Computed values

| Crystal | Case | Theory | Remark | Lowest principal value of the force dipole tensor at defect charge q = +2, Fermi level at the top of the valence band (positive when it dilates the crystal) [eV] | Intermediate principal value of the elastic dipole tensor (positive = expansive) for charge state +2, Fermi level at the VBM [eV] | Maximum eigenvalue of the elastic dipole tensor Pij for q = +2 and EF = E_VBM (positive = expansive) [eV] |
|---|---|---|---|---|---|---|
| GaN | P incorporated on the Ga sublattice, most favourable atomic arrangement for each defect charge | DD-r2SCAN | not checked against measurements | -10.5 | -4.8 | -4.8 |